First-principles data

With r²SCAN, we obtain for Y₃PtAu₂ (P4/mmm, no. 123) a states at the Fermi level per eV per atom of its element (Y 4d) of 0.69, a states at the Fermi level per eV per atom of its element (Pt 5d) of 0.26 and a states at the Fermi level per eV per atom of its element (Au 5d) of 0.098.